Computed values

loss of H from Ir(acac)(CO)2* to give Ir(CH3C(O)CC(CH3)O)(CO)2* and H* on Ir(111) precovered by Al at 11.2 per nm², 1.61 nm² cell, acac: acetylacetonate | optB88-vdW//rev-vdW-DF2 (remark: the same calculation in rev-vdW-DF2 missed its lab check on clean surfaces' barriers; the barrier may be far too high, as the path may not begin at the reactant's lowest pose; the surface itself rearranges; the search may have missed a lower arrangement of the layer; the barrier may be too low, as DFT didn't follow the whole path) | apparent activation energy relative to the gas-phase reactant: -2.79 eV
clean W(110) surface, surface W atom (bonded to H and 10 W, and to Si of the adsorbate; 0.1 Å above the adsorbate-free surface's top heavy atom; one of 2 alike) beside the adsorbed product of the step SiH3(NiPr2) → SiH3* + NiPr2*, surface coverage 0.88 nm⁻² | RPBE ΔSCF on r2SCAN+rVV10 geometries (remark: its lab check passed, but had no case like this; the product may have lower forms) | binding energy of the W 4f7/2 photoemission line (zero at the Fermi level, calibrated using one measured line): 31.11 eV | W 4f7/2 relative binding energy (substrate line set to zero): -0.28 eV
monoclinic HfO2 (P21/c, #14), Vac_O-Lu_Hf pair, charge 0, spin 1/2, on the O site with 3 Hf at a mean 2.08 Å, about C1 symmetry, nucleus: Hf with 7 O at 2.04 to 2.25 Å, 3.38 Å from the atom with the most spin | r2SCAN on HSE06 geometries (remark: hardly checked against measurements for such a metal; the orbital term is left out, and may be large; the isotropic part lacks core polarization) | isotropic hyperfine coupling constant of ¹⁷⁷Hf: 16.4 MHz | dipolar ¹⁷⁷Hf hyperfine coupling constant T (A∥ = a_iso + 2T): 0.43 MHz
interstitial hydrogen close to the interface between HfO2 and GaAs(110), 6.2 Å into the GaAs from interface 2, the lower (110) face of GaAs against HfO2, bonded to 1 As + 1 Ga at charge +1, bonded to 1 Ga at charge -1 | TASK (remark: one site in one model; its depth differs with its charge; the same calculation in HSE06 missed its lab check) | ε(+1/-1) − E_VBM, GaAs: 0.72 eV
bare Cu(110), ordered monolayer of the amine C18H39N (R-NH2 → RNH2*, R = octadecyl) | BEEF-vdW on rev-vdW-DF2 geometries (remark: this kind of calculation missed its lab check) | grafting density σ with minimum energy per molecule (σ = 3.72, 4.46 or 5.58): 4.46 molecules/nm²
w-AlN, Sc_Al-Be_Al pair, charge 0, spin 1/2, about C1 symmetry, nucleus: Sc with 4 N at 2.04 to 2.08 Å, part of the defect, 3.78 Å from the atom with the most spin | PBEsol on HSE06 geometries (remark: transition-metal guests' couplings missed their lab check) | isotropic component of the ⁴⁵Sc hyperfine interaction: -0.07 MHz | ⁴⁵Sc dipolar hyperfine coupling constant T (A_∥ = a_iso + 2T): 0.73 MHz
amorphous InGaZnO4 (cooled at 3 K/ps), O atom (of a hydroxyl; neighbours Ga at 1.85 Å (which has 4 O), Ga at 2.14 Å (5 O); H at 0.992 Å; 0.99 Å from the defect) at interstitial H (charge +1; as a hydroxyl; nearest metals Ga at 2.3 Å, Ga at 2.6 Å, In at 2.8 Å, In at 3.1 Å and In at 3.1 Å), 1 eV broadening, energy scale calibrated to ZnO's measured peak | r2SCAN with half a core hole (remark: not checked against measurements; a learned potential made the glass) | oxygen K-edge photoabsorption cross section at peak 1 of 2: 0.67 Mb | X-ray absorption cross-section σ at the 2nd of 2 O K-edge peaks: 1.51 Mb
amorphous Ga-Zn oxide (Ga:Zn = 1:2), Zn atom (bonded to 5 O at 1.96 to 2.30 Å), defect-free, quenched sample 3 | r2SCAN with semicore states (remark: such values missed their lab check; a learned potential made the glass) | ⁶⁷Zn quadrupole coupling constant (C_Q): 20.7 MHz
*Al(CH3)Cl → *AlCl + *CH3 on the Al-terminated (100) facet of NiAl | harmonic transition-state theory on r2SCAN+rVV10//rev-vdW-DF2 (remark: the same calculation in rev-vdW-DF2 missed its lab check on barriers) | lg(k_fwd/s⁻¹) at 200 °C: 7.6 | lg(k_fwd/s⁻¹) at 300 °C: 8.5 | lg(k_fwd/s⁻¹) at 400 °C: 9.0 | lg(k_rev/s⁻¹) at 300 °C, site-normalised, unit coverages: 3.7
otherwise hydrogen-covered silicon (110) surface, reaction SnCl4(g) → SnCl3* + Cl* (dissociative adsorption) at two top atoms that face each other across a trough (bare Si and bare Si), surface supercell of 1.25 nm² | r2SCAN+rVV10 (remark: not checked against measurements) | E_rxn (product vs. separated reactants): -3.12 eV
alpha-quartz SiO2 (P3221), S on O's site next to interstitial Na, in its lowest form at each charge | r²SCAN (remark: depends on the cell's size; not checked against measurements) | linear pressure coefficient of ε(0/-1) − E_VBM: 6 meV/GPa | pressure coefficient of E_C − ε(0/-1): 87 meV/GPa
amorphous Ga-Zn oxide (Ga:Zn = 1:5), O atom (bonded to 4 Zn at 1.95 to 2.03 Å) (the lower in coupling of 2 such), defect-free, quenched sample 7 | r2SCAN with semicore states (remark: such values missed their lab check; a learned potential made the glass) | nuclear quadrupole coupling constant C_Q of ¹⁷O: -1.64 MHz
bond-breaking step NH3* → NH2* + hydrogen adatom on ruthenium (0001) with a preadsorbed C2H5 density of 5.9 nm⁻², A = 1.02 nm² | rev-vdW-DF2 (remark: not checked against measurements) | reaction energy relative to isolated adsorbed species, without coadsorbate interactions: -0.12 eV
zero-bias junction of w-Al0.67Sc0.33N(0001) with Rh-terminated RhAl(001) on both sides, 8 cation planes thick, ordered alloy with zigzag chains of the rarer cation, CsCl-type RhAl strained to fit the film, abrupt single-domain model, polarized from bottom to top, with one N moved from the film's outermost layer into the electrode at the top interface, one per 83 Å², neutral cell, planes counted from the interface that the polarization points away from | r2SCAN+rVV10 (remark: not checked against measurements; the electrode is strained by up to 5.3%) | g(E_F) for cation layer 7: 0.017 per eV per cation | g(E_F) for cation layer 8: 0.058 per eV per cation
BaTiO3-based perovskite alloy with 4 Nd on the Ba sublattice and 4 Al on the Ti sublattice per 8 formula units, single SQS, fully relaxed, space group Cc, pseudocubic a ≤ b ≤ c | PBEsol on r2SCAN+rVV10 geometries (remark: not checked against measurements) | average barium Born charge along a: 2.87 e | bb component of the Born effective charge tensor averaged over Ba sites: 2.87 e | Born effective charge along c averaged over all Ba ions: 2.92 e | average neodymium Born charge along a: 4.26 e | bb component of the Born effective charge tensor averaged over Nd sites: 4.26 e | Born effective charge along c averaged over all Nd ions: 4.18 e
clean GaSb(110) surface, etch step HF(g) → F (on 1 Ga) + H (on 1 Sb) (HF splitting its H-F bond, starting over Ga and Sb), in-plane cell area of 1.58 nm² | r2SCAN+rVV10 | change in surface-normal dipole per cell at the TS vs. the pre-reaction surface (outward positive): -0.07 e Å | change in surface-normal dipole per cell with products adsorbed vs. the pre-reaction surface (outward positive): -0.17 e Å